Simulation summary

Q: What does r2SCAN with the RPA's correction give for NbPd3 (space group P63/mmc)?
A: The mean energy of a vacancy set including the random-phase approximation correction is 2.02 eV.